Simulation summary

Q: What does r²SCAN+rVV10 give for Rb2CuVS4 (Fddd)?
A: The S release energy relative to solid S is 1.31 eV per S atom and the first-step mass loss due to S release is 7.3 %.

Q: What does r²SCAN+rVV10 give for RaBa2TiS5 (I4/mcm)?
A: The S release energy relative to solid S is 2.13 eV per S atom and the first-step mass loss due to S release is 3.0 %.

Q: What does r²SCAN+rVV10 give for RbLa2AsS2 (P-3m1) (remark: the crystal is unstable)?
A: The S release energy relative to solid S is 3.50 eV per S atom.

Q: What does r²SCAN+rVV10 give for Rb2ZrSnS4 (C2/c)?
A: The S release energy relative to solid S is 1.03 eV per S atom and the first-step mass loss due to S release is 6.3 %.

Q: What does r²SCAN+rVV10 give for BaSnS2 (Cc) (remark: the crystal is unstable)?
A: The S release energy relative to solid S is 1.16 eV per S atom.

Q: What does r²SCAN+rVV10 give for HfSnS3 (Pnma)?
A: The S release energy relative to solid S is 1.10 eV per S atom and the first-step mass loss due to S release is 8.1 %.